Computed values

Crystal, Symmetry, Case, Theory, Electron work function [eV]
(111) Cr3Ir7 surface, C2/m, -, DFT (r2SCAN), 4.42
(11-21) WC-type RuB surface, -, -, r2SCAN+rVV10, 4.56
(21-32) Ti5Si3C surface, P6_3/mcm, -, DFT-PBEsol, 3.71
(111) TiMo7 surface, P4/mmm, -, DFT (r2SCAN), 3.99
(10-11) Mg2RhCu3 surface, R-3m, -, r2SCAN+rVV10, 3.65
ZrNb2Tc, Immm, (015) surface, DFT (r2SCAN), 3.85
(100) Zr3Ga2 surface, P4/mbm, -, DFT (r2SCAN), 3.74
BaMg6Si2, P4/mmm, (103) surface, DFT (r2SCAN), 3.29